Simulation summary

IrGeP in Pmn2_1; HSE; magnetization M: 0.00 μ_B/atom
Zn2MgSe2S in P3m1; r²SCAN; elastic shear modulus: 26 GPa; modulus of elasticity: 68 GPa
ordered PtTe0.25Se0.75 in P3m1; vdW-DF3-opt2; ΔH_f: -0.25 eV/atom
CuAl5 in Cmcm; r²SCAN; energy width of the hyperbolic regime: 0.00 eV; chroma: 1; perceptual lightness L*: 95; a* value: 0.00; CIELAB b*: 0.0; minimum plasma energy over polarizations: 7.50 eV
Bi2Mg2Ba in P-3m1, temperature: 900, bands: hse06, carriers: holes, doping: 19; phonons at Γ and the response to a field (r2SCAN); DC dielectric constant specified in the AMSET settings: 16.4; effective polar-optical-phonon (POP) energy: 18 meV
K2Se5 in Cmcm; r2SCAN+rVV10; ΔH_f: -0.69 eV/atom
Y4C3 in I-43d; HSE; theoretical min. direct gap: 1.14 eV
InSiTe3 in P-31m; r2SCAN+rVV10; ΔH_f: -0.30 eV/atom
Ir2RbB2 in I4/mmm; r2SCAN, for the best-conducting or the mean polarisation; lowest plasmon energy (best-conducting or mean polarization): 1.10 eV
RbNaMgBr2Cl2 in Pmc21; r²SCAN; V/N: 27.2 Å³/atom
InTaNF3 in Cmc21; HSE; static relative permittivity: 18.2
SbTe in Fm-3m, (331) surface; r2SCAN+rVV10; work function φ: 4.52 eV
Mg3CuO4 in I4/mmm; r2SCAN+U; theoretical bandgap energy: 1.11 eV
Al2O3 in Cmcm; r²SCAN; magnetization M: 0.00 μ_B/atom
TaTi3O8 in P-4m2; r²SCAN (remark: the magnetic order is undecided); magnetization M: 0.03 μ_B/atom
W4O7 in Fd-3m; r2SCAN+U; ΔH_f: -1.80 eV/atom